Simulation summary

OH-terminated amorphous SiO2 (4.1 OH nm⁻²), reaction Ru(dmbd)(CO)3 → Ru(dmbd)(CO)2* + CO (Ru(dmbd)(CO)3 = tricarbonyl(2,3-dimethylbutadiene)ruthenium) at a full inhibitor layer of acetic acid (bound by AcOH + OH* → C2H3O2* + H2O; 3.4 per nm²), less one molecule per cell,, surface cell area 1.45 nm², p = 10 Pa by transition-state theory on ωB97M-V//r2SCAN+rVV10 (remark: not checked against measurements; one patch of a glass that a learned potential made; the slab has a lower form; with estimated vibrations) => log10 of the net rate per site in s⁻¹ at 150 °C, ignoring competing reactions -11.9, log10 of the net rate per site in s⁻¹ at 250 °C, ignoring competing reactions -10.0, log10 of the net rate per site in s⁻¹ at 350 °C, ignoring competing reactions -8.7